Computed values

We ran DFT-r2SCAN on TiPtCuAl3 (Amm2) (at 1.5 GPa) and found that its volume is 14.3 Å³ per atom.
When a sheet of C (+2% uniaxial strain in its plane, at right angles to a shortest lattice vector) is calculated with PET-MAD-S 1.6 (machine-learned potential), the lowest optical phonon at the zone centre (negative if imaginary) is 812.3 cm⁻¹.
When δ′-NbN (P63/mmc) is calculated with DFT-PBEsol, the density of states at the Fermi level is 0.195 states/eV per atom and the mean Fermi velocity is 4.818 10⁵ m/s.
We ran MACE-MPA-0 (machine-learned potential) on rhombohedral LaRuBi2O6 (No. 146) and found that its energy of formation is -1.72 eV per atom.